Calculated properties

SrPdZnGa in R3m, No. 160 by HISS -> density of states within about 0.2 eV of the Fermi level 0.394 states/eV per atom, mean Fermi velocity 6.148 10⁵ m/s
Mo4C in I41/amd, No. 141 by LDA -> density of states within about 0.2 eV of the Fermi level 0.770 states/eV per atom
Ga4N3P in P3m1, No. 156 by rev-vdW-DF2 -> density of states within about 0.2 eV of the Fermi level 0.060 states/eV per atom
Si5C2Ge3 in R3m, at 4 GPa by LDA -> density of states within about 0.2 eV of the Fermi level 0.159 states/eV per atom
MgScZnNi in F-43m, No. 216 by r²SCAN -> density of states within about 0.2 eV of the Fermi level 0.594 states/eV per atom, mean Fermi velocity 5.386 10⁵ m/s, Drude plasma energy (mean over directions) 5.488 eV, resistivity times mean free path, ρλ (mean over directions) 9.405 10⁻¹⁶ Ω m²
ScAgCd2 in Fm-3m, No. 225, same cell size and shape as ScAgZn2 by HSE06 -> density of states within about 0.2 eV of the Fermi level 0.297 states/eV per atom, mean Fermi velocity 7.235 10⁵ m/s
NaCl-type lanthanum monoxide by PBEsol -> density of states within about 0.2 eV of the Fermi level 0.498 states/eV per atom, mean Fermi velocity 7.056 10⁵ m/s, Drude plasma energy (mean over directions) 6.731 eV, resistivity times mean free path, ρλ (mean over directions) 8.533 10⁻¹⁶ Ω m²
ordered AlSb0.2As0.8 in Immm, No. 71 by AM05 -> density of states within about 0.2 eV of the Fermi level 0.380 states/eV per atom
ZrRuCoP2 in I-4m2 by r²SCAN -> density of states within about 0.2 eV of the Fermi level 0.396 states/eV per atom, Drude plasma energy (mean over directions) 4.631 eV, Drude plasma energy (in the basal plane) 3.971 eV, Drude plasma energy (along c) 5.727 eV, resistivity times mean free path, ρλ (mean over directions) 12.75 10⁻¹⁶ Ω m², resistivity times mean free path, ρλ (in the basal plane) 16.71 10⁻¹⁶ Ω m²
MgLaCu2 in Fm-3m, No. 225 by HSE12s -> density of states within about 0.2 eV of the Fermi level 0.809 states/eV per atom, mean Fermi velocity 4.457 10⁵ m/s
Zn2Al in Cmmm, No. 65, same cell size and shape as Ag2Al by optB86b-vdW -> density of states within about 0.2 eV of the Fermi level 0.334 states/eV per atom
titanium monoarsenide in P-6m2, No. 187, (0001) plane strained biaxially by -1% by LDA+SOC -> density of states within about 0.2 eV of the Fermi level 1.215 states/eV per atom, largest spin moment on one atom 0.382 μB, largest orbital moment on one atom, in size 0.012 μB
InTlBi2 in I-42d by HSE06 -> density of states within about 0.2 eV of the Fermi level 0.082 states/eV per atom
ZnHfPtPd in F-43m, No. 216 by TM -> density of states within about 0.2 eV of the Fermi level 0.511 states/eV per atom, mean Fermi velocity 5.698 10⁵ m/s
Cd3SnTe4 in R-3m by LDA -> density of states within about 0.2 eV of the Fermi level 0.192 states/eV per atom
Ca2AlC4 in I4/mmm, No. 139 by rMS-RPBEl -> density of states within about 0.2 eV of the Fermi level 0.586 states/eV per atom
Sc2TiN3 in Immm, No. 71, same cell size and shape as Sc2ZrN3 by BEEF-vdW -> density of states within about 0.2 eV of the Fermi level 0.304 states/eV per atom
YCu2Sn in Fm-3m, No. 225 by PBEsol -> density of states within about 0.2 eV of the Fermi level 0.275 states/eV per atom, shear modulus (Hill average) 38.97 GPa, Young's modulus (Hill average) 103.4 GPa, elastic constant C11 140.9 GPa, elastic constant C12 78.92 GPa, elastic constant C44 45.44 GPa
Pb2S3 in R-3m, No. 166 by rev-vdW-DF2 -> density of states within about 0.2 eV of the Fermi level 0.534 states/eV per atom
LaLiZn2Al in Imm2, No. 44 by HSE06 -> density of states within about 0.2 eV of the Fermi level 0.611 states/eV per atom
L12 Au3Cu by MS1 (remark: doubtful: the k-mesh, or the interpolation on it, may be too coarse) -> density of states within about 0.2 eV of the Fermi level 0.303 states/eV per atom, mean Fermi velocity 8.070 10⁵ m/s
Hf2ZrCN2 in I4mm, No. 107 by HSE06 -> density of states within about 0.2 eV of the Fermi level 0.200 states/eV per atom
Cr2SiMoC4 in P3m1, No. 156, same cell size and shape as Ti2SiMoC4 by BLYP -> density of states within about 0.2 eV of the Fermi level 0.517 states/eV per atom, spin polarisation near the Fermi level 57.18 %, largest spin moment on one atom 2.112 μB
RaNiBr6 in R-3m, No. 166 by MVS -> density of states within about 0.2 eV of the Fermi level 0.449 states/eV per atom
MnFe2Al3 in P4/mmm, No. 123, under 12 GPa by WC -> density of states within about 0.2 eV of the Fermi level 0.901 states/eV per atom, spin polarisation near the Fermi level -69.52 %, largest spin moment on one atom 1.971 μB
Ba2IrAuN in P4/mmm, No. 123 by HSE06 -> density of states within about 0.2 eV of the Fermi level 0.336 states/eV per atom, shear modulus (Hill average) 34.93 GPa, Young's modulus (Hill average) 89.67 GPa, elastic constant C11 100.8 GPa, elastic constant C12 27.49 GPa, elastic constant C13 26.49 GPa
Mg2CuSn in F-43m, No. 216 by rev-vdW-DF2 -> density of states within about 0.2 eV of the Fermi level 0.428 states/eV per atom
MoRuIrO6 in P3m1, +0.5% biaxial strain in the (0001) plane by PBEsol+U -> density of states within about 0.2 eV of the Fermi level 0.254 states/eV per atom, spin polarisation near the Fermi level 3.42 %, largest spin moment on one atom 1.885 μB
PbSi4C4Sn in P3m1 by optB88-vdW -> density of states within about 0.2 eV of the Fermi level 0.160 states/eV per atom
CuTlO2 in R-3m, No. 166 by r²SCAN -> density of states within about 0.2 eV of the Fermi level 0.497 states/eV per atom, mean Fermi velocity 1.493 10⁵ m/s
LaPdMnGe2 in I-4m2, -1% biaxial strain in the (110) plane by LDA -> density of states within about 0.2 eV of the Fermi level 0.587 states/eV per atom, spin polarisation near the Fermi level -4.58 %, largest spin moment on one atom 3.264 μB
MgZrPtAg in F-43m, No. 216 by r²SCAN+SOC -> density of states within about 0.2 eV of the Fermi level 0.633 states/eV per atom, mean Fermi velocity 4.165 10⁵ m/s